Simulation summary

PBEsol run on tetragonal Co2PtNiAl2 in No. 99 finished: volume per atom = 11.8 Å³ per atom
GFN1-xTB (tight binding) run on trigonal W3MoS3Se5 in No. 156, under an applied pressure of 1.5 GPa (remark: without LO-TO splitting) finished: top zone-centre optical mode = 422 1/cm
M06-SX run on rhombohedral LaInSe2 in No. 166, in the YInSe2 lattice finished: computed energy band gap = 0.64 eV
r2SCAN run on trigonal Sr3Cu2Mg2P4 in No. 164 finished: harmonic mean of the directional hole effective masses = 0.225 mₑ